Computed values

wurtzite AlN, Zr–vacancy complex (Zr_Al–Vac_Al), charge -1, spin 1/2, about C1 symmetry, nucleus: Al with 4 N at 1.87 to 1.90 Å, 1.87 Å from the atom with the most spin; DD-PBE0 on HSE06 geometries (remark: the isotropic part lacks core polarization); isotropic ²⁷Al hyperfine coupling a: -29.4 MHz; axial ²⁷Al hyperfine coupling b (A∥ = a + 2b): 1.09 MHz